Calculations on rhombohedral Ga2NP(11-20) surface (R3m, No. 160) (thickness t = 7.0 Å) with PBE+D3(BJ) (remark: doubtful: it includes the strain energy of another functional's geometry) yield a surface energy per unit area of 0.7 J m-2.
With PBE+D3(BJ), we obtain for orthorhombic Cs4Ag3AuO4 (Fmm2, No. 42) (remark: doubtful) a mh* (harmonic average over directions) of 2.722 m0.
Calculations on a N substitutional on O (N_O) in cuprite cuprous oxide (1 of 8 replaced) with RPBE yield a computed max. energy gap near EF of 0.454 eV and a computed energy gap between occupied and unoccupied states of 0.000 eV. Experimentally, undoped Cu2O (cuprite, Pn-3m) has a band gap of 2.1 eV.
Calculations on trigonal Hg2SSe(11-20) surface (P3m1, No. 156) (thickness t = 4.3 Å) with HSEsol yield a CBM depth below vacuum of 3.8 eV.